Simulation summary

Formula, Symmetry, Method, Remark, Energy of mixing from TiCr2Te6 and TiCr2S6 in the C2/m structure [meV/atom]
monoclinic TiCr2TeS5, Cm, r2SCAN+rVV10, doubtful: it includes the strain energy of another functional's geometry, -28.37